reaction Ru(EtCp)* + O* → Ru(cyclo[C(CHCH3)CHCHCHCH])* + OH* on Ru(0001); RPBE//rev-vdW-DF2 (remark: the barrier may be too low, as DFT didn't follow the whole path; the top lies below the separated reactants or products); barrier height from the separately adsorbed reactants: 1.49 eV
reaction CH3C(CH2)N* + O* → CH3C(CH)N* + OH* on the Mo(110) surface; RPBE//rev-vdW-DF2; barrier height from the separately adsorbed reactants: 1.32 eV